Calculated properties

According to r2SCAN meta-GGA, an O atom (bonded to 1 In and 2 Ga; 2.29 Å from the defect) at interstitial H (charge +1; as a hydroxyl; nearest metals Ga at 2.3 Å, In at 2.5 Å, Ga at 2.5 Å, Zn at 2.6 Å and Ga at 2.7 Å) in non-crystalline InGaZnO4 formed by cooling at 270 kelvin per picosecond (remark: such values missed their lab check; a learned potential made the glass) has a quadrupole coupling C_Q of ¹⁷O of 5.64 MHz and a field-gradient asymmetry η of 0.60.
According to r2SCAN meta-GGA, wurtzite GaN with Er on 8.33% of the cation sites (stress-free, one quasi-random Ga44Er4N48 cell, uniform polarization reversal through the layered hexagonal structure) (remark: the same calculation in r2SCAN+rVV10 missed its lab check; real films switch at far lower fields) has an intrinsic coercive field from the path's steepest slope (forward) of 35.3 MV/cm and an intrinsic coercive field from the path's steepest slope (backward) of 35.3 MV/cm.
At the unimolecular rate theory on r²SCAN-D4//PBE0-D3(BJ) level, gaseous Mo(acac)3 (10 Pa in 100 Pa of N2, acac: acetylacetonate) (remark: the same calculation in ωB97M-V missed its lab check on main-group rates) shows a log10 of an upper bound on the total one-step unimolecular decomposition rate in s⁻¹ (100 °C) of -21.7, a log10 of an upper bound on the total one-step unimolecular decomposition rate in s⁻¹ (200 °C) of -12.6, a log10 of an upper bound on the total one-step unimolecular decomposition rate in s⁻¹ (300 °C) of -7.9, a log10 of an upper bound on the total one-step unimolecular decomposition rate in s⁻¹ (400 °C) of -4.5 and a temperature at which an upper bound on the total one-step unimolecular decomposition rate reaches 0.01 s⁻¹ of 500 °C.
At the PBEsol ΔSCF on r²SCAN+rVV10 geometries level, a surface Al atom (bonded to 9 Al, and to B of the adsorbate; 0.2 Å above the adsorbate-free surface's top heavy atom) beside intact adsorbed BCl3 on bare (111)-oriented aluminum surface (coverage 0.91 per nm²) (remark: its lab check passed, but had no case like this) shows a core-level Al 2p3/2 binding energy (from the Fermi level, calibrated to one measured line) of 72.47 eV and a core-level Al 2p3/2 binding-energy shift (relative to the substrate's own line) of -0.17 eV.
According to DD-PBE0 on HSE06 geometries, the point defect Va_{Si} in zircon (ZrSiO4) (charge -1, spin 1/2, about C1 symmetry, nucleus: Zr with 8 O at 1.98 to 2.39 Å, 3.21 Å from the atom with the most spin) (remark: the state is in doubt; the isotropic part lacks core polarization) has an axial ⁹¹Zr hyperfine coupling b (A∥ = a + 2b) of 0.13 MHz.
According to ωB97M-V//r²SCAN+rVV10, the reaction O-H* + Hf(MeCp)2Me(OMe) → O-Hf(MeCp)2Me* + MeOH (Hf(MeCp)2Me(OMe) = methoxo(methyl)bis(methylcyclopentadienyl)hafnium) at a full inhibitor layer of acetylacetone (enol) (bound by Hacac + OH* → C5H7O2* + H2O; 3.3 per nm²), less one molecule per cell, on amorphous HfO2 surface with an OH density of 6.7 nm⁻² (1.19 nm² cell) (remark: not checked against measurements; a spectator ligand has slipped on or left its metal; one patch of a glass that a learned potential made) has a transition-state energy (relative to the separated reactants) of 1.38 eV, an activation barrier (from the adsorbed state) of 2.36 eV and a shift of the transition-state energy by the inhibitor (inhibited less uninhibited surface, each at its best site) of 2.13 eV.
According to optB88-vdW//r²SCAN+rVV10, the reaction [S]* + Mo(NMe2)4 → NMe2* + [S]Mo(NMe2)3* (Mo(NMe2)4 = tetrakis(dimethylamido)molybdenum) at a full inhibitor layer of butanethiol (bound by BuSH → C4H9* + S* + ½ H2; 2.7 per nm²) on W (110), bare (1.48 nm² cell) (remark: not checked against measurements) has a reaction energy (from the separated reactants to the adsorbed products) of -1.07 eV and a reaction energy (from the separated reactants to the separated products) of 1.35 eV.
At the r2SCAN meta-GGA level, the Σ83 (735)[11-2] symmetric tilt grain boundary in fcc Rh shows a shortest Rh-Rh distance of 2.47 Å.
At the r²SCAN+rVV10 level, the reaction Ru(dmbd)(CO)3 → RuC9H10O3(NH2)* (in which the surface's Si-N bond parts, with what it took from the surface in brackets; Ru(dmbd)(CO)3 = tricarbonyl(2,3-dimethylbutadiene)ruthenium) at a full inhibitor layer of acetic acid (bound by AcOH + NH2* → C2H3O2* + NH3; 4.3 per nm²) on amorphous Si3N4 with surface densities of 4.3 NH2 and 4.3 NH per nm² (1.16 nm² cell) (remark: not checked against measurements; its edge-sharing tetrahedra may be unusually reactive; one patch of a glass that a learned potential made; the slab has a lower form) shows a transition-state energy (relative to the separated reactants) of 0.95 eV, an activation barrier (from the adsorbed state) of 1.68 eV, a shift of the transition-state energy by the inhibitor (inhibited less uninhibited surface, each at its best site) of -0.05 eV and a reaction energy (from the separated reactants to the adsorbed products) of -0.61 eV.
At the HSE06 hybrid DFT level, the point defect Mo_{In} in ZB InAs (remark: a further charge may be stable; this method missed its lab check) shows a highest stable charge of 1 e and a lowest stable charge of 0.00 e.
At the harmonic transition-state theory on r²SCAN+rVV10//rev-vdW-DF2 level, loss of one Cl atom from adsorbed SiClF3 to the surface, forming SiF3* and Cl*, on Si-terminated TiSi2 (C54) (111) (remark: the same calculation in rev-vdW-DF2 missed its lab check on barriers) shows a log10 of the forward rate constant in s⁻¹ (200 °C) of 3.6, a log10 of the forward rate constant in s⁻¹ (300 °C) of 5.1, a log10 of the forward rate constant in s⁻¹ (400 °C) of 6.1, a log10 of the backward rate constant in s⁻¹ (300 °C, per site at unit coverages) of 1.5 and a log10 of the reaction probability per collision from the gas (300 °C) of -8.5.
According to PBEsol + Boltzmann transport with a constant mean free path, AlB2-type ZrB2 in No. 191 (r2SCAN structure) (remark: the same calculation in r2SCAN missed its lab check) has an apparent carrier density from the size of the mean Hall coefficient at 295 K of 0.354 ×10²² cm⁻³ and a Hall mobility at 295 K per nm of mean free path of 7.57 cm²/(V s).
At the r2SCAN meta-GGA level, an unsupported 0.62-nm-thick nanosheet with (111) faces, made of cubic NiSi2 in No. 225 (6 atomic layers, both faces Si-terminated and cut 0.78 Å above the next Ni layer, with 8 O atoms/nm² adsorbed in an ordered layer on the top face) (remark: not checked against measurements) shows an adsorption energy per O atom (against ½ O2, negative if bound, without zero-point energy) of -2.44 eV.
According to B3LYP-D4/C-PCM with no outer waters, aqueous [Mn(NH2OH)(H2O)5]²⁺ (octahedral, sextet, ligand bound by 1 O on N, protonated at amine N; ligand, in any protonation state: hydroxylamine) has a O-H bond length of the most positive H of 0.971 Å, a zero-point energy of 428.3 kJ/mol and a coordination number of Mn of 6.
According to r²SCAN+rVV10, polar orthorhombic (Pca21) HfO2 with Ta on 6.25% of the cation sites and N on 3.12% of the anion sites (stress-free, one quasi-random Hf30Ta2O62N2 cell, uniform polarization reversal with the polar and spacer layers swapping roles) (remark: not checked against measurements) has a switching barrier of 82.8 meV per formula unit, an energy of the reversed state relative to the start, with the dopants left in place of 8.4 meV per formula unit and a spontaneous polarization (half the charge switched along c) of 54.8 μC/cm².
At the CCSD(T)//ωB97X-D3(BJ) level, electron-impact dissociative attachment of BCl2(NH2) gas forming BCl(NH2) and Cl⁻ (remark: not checked against measurements) shows a thermochemical threshold energy at 0 K of 1.62 eV.